formula; symmetry; case; theory; remark; result
pristine TiN(100); -; "reaction [C5H7O2]* + Zr(NMe2)4 → NMe2* + [C5H7O2]Zr(NMe2)3* (Zr(NMe2)4 = tetrakis(dimethylamido)zirconium) at a full inhibitor layer of acetylacetone (enol) (bound by Hacac → C5H7O2* + ½ H2; 3.4 per nm²), 1.78 nm² cell"; r²SCAN+rVV10; "not checked against measurements; from a constrained structure, not a true saddle"; E_TS relative to the separated reactants 3.17 eV
bare Al(111) surface; -; "surface Al atom (bonded to 6 Al, and to N of the adsorbate; 0.5 Å above the adsorbate-free surface's top heavy atom) beside the adsorbed product of the step Hf(NMe2)4 → Hf(NMe2)3* + NMe2*, coverage 0.91 per nm²"; PBEsol ΔSCF on r²SCAN+rVV10 geometries; "its lab check passed, but had no case like this; the product may have lower forms"; "Al 2p3/2 XPS peak position on a Fermi-referenced binding-energy scale calibrated with one measured line 73.03 eV; ΔBE(Al 2p3/2) vs. the substrate peak 0.39 eV"
a-In–Ga–Zn–O with cation ratio In:Ga:Zn = 5:1:3; -; "O atom (bonded to 2 In and 2 Zn; 2.92 Å from the defect) at interstitial H (charge -1; as H on metal; nearest metals In at 1.8 Å, In at 2.3 Å, In at 2.4 Å, Zn at 2.7 Å and In at 3.4 Å)"; DFT (r2SCAN); "not checked against measurements; a learned potential made the glass; usually not the lowest form at this charge; includes a lasting rearrangement of the glass; without the cell's charged background, about 0.2 eV higher per unit of positive charge; with the core hole its sign may differ"; "ΔE_B(O 1s, initial state) with respect to the pristine-film O average -0.07 eV; O 1s binding energy shift in the initial-state approximation, relative to the same atom without the defect -0.06 eV"
bare Mo(110) surface; -; "surface Mo atom (bonded to 10 Mo, and to N of the adsorbate; 0.2 Å above the adsorbate-free surface's top heavy atom; one of 3 alike) beside intact adsorbed ZrCp(NMe2)3, coverage 0.89 per nm²"; RPBE ΔSCF on r²SCAN+rVV10 geometries; its lab check passed, but had no case like this; "Mo 3d5/2 XPS peak position on a Fermi-referenced binding-energy scale calibrated with one measured line 227.83 eV; ΔBE(Mo 3d5/2) vs. the substrate peak -0.06 eV"
cubic Y2O3; Ia-3; vanadium (V, which isn't a vacancy) on Y's site, on the 24d site with 6 O neighbours at a mean 2.28 Å; DD-RSH-CAM; "a further charge may be stable; this method missed its lab check"; maximum stable charge state 2 e
polar orthorhombic (Pca21) Hf0.5Zr0.5O2 with Ce on 12.5% of the cation sites; -; (111) film at 0% biaxial strain, one quasi-random Hf14Zr14Ce4O64 cell, single domain, axis 1 the long one and 3 along the polarization as counted from fluorite; r²SCAN+rVV10; not checked against measurements; "elastic tensor component C44 85 GPa; elastic tensor component C55 82 GPa; elastic tensor component C66 117 GPa"
gaseous Mo(Me-amd); -; name: (N,N'-dimethylacetamidinato)molybdenum; B2GP-PLYP-D3(BJ)//ωB97X-D3(BJ); "not checked against measurements; spin-contaminated"; EA_v 0.14 eV
gas-phase reaction W(OEt)6 + H2O → W(OH)(OEt)5 + EtOH; -; -; ωB97M(2)//PBE0-D3(BJ); "not checked against measurements; the barrier from the reactants' complex may be much higher"; one-step enthalpic barrier at 298 K, measured from the isolated reactants 60.5 kJ/mol
Ge; -; interstitial fluorine, at the measured lattice, charge +1; DFT (r2SCAN); -; "mean Bader charge on 2 Ge atoms at 4.0 Å from the defect centre 0.01 e; mean Bader charge on 2 Ge atoms at 4.1 Å from the defect centre 0.01 e; Bader charge on a single Ge atom at 4.3 Å from the defect centre 0.01 e"
gas-phase electron-impact dissociative ionization CF₃CH₂OH + e⁻ → OCH₂CF₃⁺ (rearranged) + H + 2e⁻; -; parent molecule: 2,2,2-trifluoroethanol; r²SCAN-D4//ωB97X-D3(BJ); -; 0 K thermochemical threshold energy 12.22 eV
gaseous Si(vinyl)Cl2; -; name: dichloro(vinyl)silicon; ωB97X-D3(BJ); -; "energy of zero-point vibrations 1.265 eV; smallest harmonic wavenumber 86 cm^-1; ω_max (harmonic) 3240 cm^-1"
NiAl; Pm3̄m; [010]-oriented step edge on the aluminum-terminated (100) face, unreconstructed, one layer high, from the vicinal (301) surface with terraces 8.6 Å wide, second lowest-energy edge termination in PBEsol at midway chemical potentials, whose least coordinated atom is Al with 6 neighbours, with 0.5 more Al atoms per period than the crystal and its terraces would have; RPBE on rescaled PBEsol geometries; such dipoles came out smaller than the few measured ones; step-edge dipole p_step per unit cell along the step (positive if the work function drops) -0.147 D
Si(100)-(2×1) with two Cl atoms per dimer, one at each end; -; "Hf atom (in C11H13Hf; bonded to 11 C, and to Cl of the surface) of reacted HfCp2Me2 (split into C11H13ClHf (with Cl from the slab, with no bond to the surface) and CH3 (on Si)), coverage 0.85 per nm²"; PBEsol ΔSCF on r²SCAN+rVV10 geometries; "not checked against measurements; other products may be lower; less sure for a transition metal in a compound"; core-level Hf 4f7/2 binding-energy shift (relative to Hf bonded to 12 C in gaseous HfCp2Me2) -0.08 eV
2H-WSe₂ (P63/mmc) with a substitutional Nb_W density of 5.0×10²⁰ cm⁻³ (3.12% of the W sublattice); -; bulk layered crystal, periodic array of neutral dopants, at the undoped r2SCAN+rVV10 lattice, no spin-orbit coupling; TASK on r²SCAN+rVV10 geometries; the same calculation in HSE06 missed its lab check; "optical mass m_opt of the pristine host in the rigid-band approximation (RBA) at equivalent hole doping 0.836 m₀; unscreened Drude plasma frequency of the pure host with equivalent rigid-band hole doping 0.912 eV"
reaction Al(CH3CH(CH2)CH3)(CH3CH(CH3)O)* → Al(CH3CH(CH2)CH3)* + CH3CH(CH3)O* on Al-terminated γ-TiAl(110); -; -; harmonic transition-state theory on rev-vdW-DF2; this method missed its lab check on barriers; "log₁₀ of the forward rate constant k_f (s⁻¹) at 200 °C 6.2; log₁₀ of the forward rate constant k_f (s⁻¹) at 300 °C 7.3; log₁₀ of the forward rate constant k_f (s⁻¹) at 400 °C 8.0; 300 °C reverse rate constant per site at unit coverages, log10(k/s⁻¹) 8.7"
Li₂PtIn; F4̄3m; r2SCAN structure; r²SCAN + Boltzmann transport with a constant relaxation time; "this method missed its lab check on Hall coefficients for a constant mean free path; the mean Hall coefficient's sign depends on the scattering that is assumed"; weak-field ordinary Hall coefficient at 295 K 0.833 ×10⁻¹⁰ m³/C
clean AlN(10-10); -; "reaction In(CH3)3(g) → In(CH3)2* + CH3* (dissociative adsorption; In(CH3)2 goes to the N atom and CH3 to the Al atom) at two top atoms that surface each other across a trough (bare Al and bare N), 1.23 nm² cell"; ωB97M-V//r²SCAN+rVV10; not checked against measurements; "adsorption energy before reaction (negative if bound) -2.37 eV; reaction energy from separated reactants to product -2.60 eV"
bare Ru(0001) surface; -; "C atom (in C8H8O2Ru; bonded to 2 H and 2 C; one of 2 alike) of reacted tricarbonyl(1,3-cyclohexadiene)ruthenium (split into C8H8O2Ru (on Ru) and CO (on Ru)), coverage 0.99 per nm²"; r²SCAN ΔSCF on r²SCAN+rVV10 geometries; "not checked against measurements; other products may be lower; a charge-transfer final state, so the main line may lie higher"; "core-level C 1s binding-energy shift (relative to C bonded to 2 H and 2 C in gaseous Ru(chd)(CO)3, after adding the adsorbate-free surface's work function) -1.01 eV; final-state (screening) part of the C 1s shift (relative to C bonded to 2 H and 2 C in gaseous Ru(chd)(CO)3, after adding the adsorbate-free surface's work function) -1.69 eV"
amorphous InGaZnO4 of low density (5.24 g/cm³); -; "In atom (bonded to 6 O; 2.68 Å from the defect) at interstitial H (charge +1; as a hydroxyl; nearest metals In at 2.6 Å, In at 2.7 Å, In at 2.7 Å, Zn at 2.7 Å and Zn at 3.6 Å)"; DFT (r2SCAN); "not checked against measurements; a learned potential made the glass; without the cell's charged background, about 0.2 eV higher per unit of positive charge; with the core hole its sign may differ"; "ΔE_B(In 1s, initial state) with respect to the pristine-film In average 0.16 eV; In 1s binding energy shift in the initial-state approximation, relative to the same atom without the defect 0.45 eV"
amorphous Al₂O₃ surface with an OH density of 7.2 nm⁻²; -; "bis(cyclopentadienyl)dihydridomolybdenum adsorbed on a full inhibitor layer of (dimethylamino)trimethylsilane (bound by SiMe3(NMe2) + H* → SiC3H9* + C2H7N; 2.7 per nm²), less one molecule per cell,, 1.11 nm² cell"; r²SCAN+rVV10; "not checked against measurements; one patch of a glass that a learned potential made; the slab has a lower form"; molecular adsorption energy (negative if bound) -0.88 eV
a-In–Ga–Zn–O with cation ratio In:Ga:Zn = 3:1:2; -; metal with a share of the trapped electrons at an O vacancy (charge 0); LAK ΔSCF on r²SCAN geometries; "not checked against measurements; a learned potential made the glass; some sites include a lasting rearrangement of the glass"; "mean Ga 2p core-level binding-energy shift over 5 Ga sites (relative to the Ga mean in the defect-free film) -0.32 eV; lowest Ga 2p binding energy shift among 5 Ga sites with respect to the Ga average in the defect-free film -0.58 eV; XPS binding-energy shift of Ga 2p from the gallium average in the defect-free film (highest value among 5 sites where the probed atom is Ga) -0.14 eV; 1σ of the Ga 2p CLS (N = 5 sites with Ga as that atom) 0.21 eV"
MgO; Fm-3m; Nb on Mg's site, in its lowest form at each charge; DD-r²SCAN; not checked against measurements; "V_rel (q = +3, E_F = VBM) 11.4 Å³; defect relaxation volume in charge state +3 at E_F = E_CBM 42.5 Å³; biaxial strain coefficient of the formation energy ((001) plane, tensile strain positive) in charge state +3, Fermi energy at the valence-band maximum -180 meV/%; ∂E_form/∂ε for [110] uniaxial loading with free lateral relaxation, tensile strain positive, charge +3, Fermi energy at the VBM -84 meV/%"
gas-phase dissociative electron attachment e⁻ + GeMe3(CF3) → GeMe3 + CF3⁻; -; -; r²SCAN-D4//ωB97X-D3(BJ); not checked against measurements; 0 K thermochemical threshold energy 1.79 eV
elementary step Co(CH₂CHCH₂)(CO)₃* → Co(CH₂CHCH)(CO)₃* + H* on CoSi(100) (Co/Si termination, Si precoverage 14.1 nm⁻²); -; 1.56 nm² cell; optB88-vdW//rev-vdW-DF2; "the same calculation in rev-vdW-DF2 missed its lab check on clean surfaces' barriers; the surface itself rearranges; the clean surface was searched harder than the layer; the clean surface's cell may differ in width; it binds differently on the clean surface"; change in transition-state energy from the clean surface, with both energies relative to the gas 1.41 eV